Computed values

Q: What does WC give for the (010) surface of HfWO4 (space group Cmmm) (13.9 Å film)?
A: The density of electronic states g(E) within roughly 0.2 eV on either side of the Fermi level is 0.630 states/eV per atom.

Q: What does DFT-PBE give for the (11-20) facet of Nb2CN (space group P3m1) (d_slab = 8.2 Å)?
A: The density of electronic states g(E) within roughly 0.2 eV on either side of the Fermi level is 0.565 states/eV per atom.

Q: What does DFT (LDA) give for IrPd3 (space group P2_1/m)?
A: The density of electronic states g(E) within roughly 0.2 eV on either side of the Fermi level is 1.549 states/eV per atom.

Task: estimate the DFT (LDA) result for a (001) slab of HfC (roughly 14 Å in thickness, outermost Hf sites occupied by Nb).
Answer: density of electronic states g(E) within roughly 0.2 eV on either side of the Fermi level 0.201 states/eV per atom

Task: estimate the PBE+D3(BJ) result for an isolated sheet of NbWSe4 (space group C2/m) (1 ML).
Answer: density of electronic states g(E) within roughly 0.2 eV on either side of the Fermi level 0.598 states/eV per atom

Q: What does DFT-PBE give for GeP3 (space group R-3m)?
A: The density of electronic states g(E) within roughly 0.2 eV on either side of the Fermi level is 0.215 states/eV per atom.

Q: What does RPBE give for a (110) slab of MgAg2La (~10 Å thick, indexed on the ordered crystal's axes, outermost La replaced by Y)?
A: The density of electronic states g(E) within roughly 0.2 eV on either side of the Fermi level is 0.747 states/eV per atom.

Task: estimate the optB88-vdW result for a sheet of NbSe2 (space group P63/mmc) (2 layers).
Answer: density of electronic states g(E) within roughly 0.2 eV on either side of the Fermi level 0.944 states/eV per atom

Task: estimate the DFT-PBEsol result for the (110) surface of Cu4Zn (space group I4/m) (8.2 Å film).
Answer: density of electronic states g(E) within roughly 0.2 eV on either side of the Fermi level 0.325 states/eV per atom

Q: What does optB88-vdW give for In2Al5 (space group R-3m)?
A: The density of electronic states g(E) within roughly 0.2 eV on either side of the Fermi level is 0.439 states/eV per atom.

Task: estimate the AM05 result for the (001) facet of Rh3Te4 (space group C2/m) (d_slab = 17.8 Å).
Answer: density of electronic states g(E) within roughly 0.2 eV on either side of the Fermi level 0.654 states/eV per atom

Q: What does r2SCAN+rVV10 give for an isolated sheet of PdAs2 (space group I4/mmm) (thickness of 5 layers) (remark: doubtful)?
A: The density of electronic states g(E) within roughly 0.2 eV on either side of the Fermi level is 0.400 states/eV per atom.

Task: estimate the DFT-PBEsol result for the (110) facet of ordered Hf0.5Zr0.5C (space group P4/mmm) (d_slab = 4.6 Å) (remark: doubtful: the k-mesh, or the interpolation on it, may be too coarse).
Answer: density of electronic states g(E) within roughly 0.2 eV on either side of the Fermi level 0.071 states/eV per atom

Q: What does optB88-vdW give for MoReSe4 (space group Cm)?
A: The density of electronic states g(E) within roughly 0.2 eV on either side of the Fermi level is 0.416 states/eV per atom.

Q: What does PBE+D4 give for the (101) facet of θ-Al2Cu (d_slab = 5.7 Å)?
A: The density of electronic states g(E) within roughly 0.2 eV on either side of the Fermi level is 0.327 states/eV per atom.

Task: estimate the optB88-vdW result for ordered Zr0.5Ti0.5Si (space group Pmn2_1).
Answer: density of electronic states g(E) within roughly 0.2 eV on either side of the Fermi level 0.303 states/eV per atom